DFT results

r2SCAN gives an Al atom dissolved interstitially in amorphous HfSiO$_{4}$ (E$_{F}$ = E$_{CBM}$ − E$_{g}$/2) (remark: not checked against measurements; a learned potential made the glass) an energetically favored charge state of 3 e.

r2SCAN gives an extra Ru atom in amorphous Si2N2O (Fermi level at mid-gap) (remark: not checked against measurements; a learned potential made the glass; no lower charge was tried; the guest binds to a flaw of the glass in some cells) an energetically favored charge state of -1 e.